Within r2SCAN, quasi-harmonic to first order, CaPt₃O₆ [Immm, No. 71] is found to have a mean linear thermal expansion at 300 K by r2SCAN of 7.5 10⁻⁶/K, a mean linear thermal expansion from 300 to 1000 K by r2SCAN of 9.4 10⁻⁶/K, a mean Grüneisen parameter at 300 K by r2SCAN of 1.56 and a thermal pressure coefficient at 300 K by r2SCAN of 4.35 MPa/K.